First-principles data

formula	space group	case	method	remark	a<sub>iso</sub>(⁹¹Zr) [MHz]
monoclinic ZrO2	P21/c	Si on Zr's site next to a vacancy of O, charge -1, spin 1/2, on the O site with 3 Zr at a mean 2.09 Å, about C1 symmetry, nucleus: Zr with 6 O at 2.03 to 2.31 Å and 1 Si at 2.77 Å, 2.77 Å from the atom with the most spin	HSE	the isotropic part is numerically unsure by about 3 MHz; the isotropic part lacks core polarization	-9.80